DFT results

Calculations on NaAgIn4Pb in P4/mmm with DFT-r2SCAN yield an atomic volume of 25.8 A^3/atom.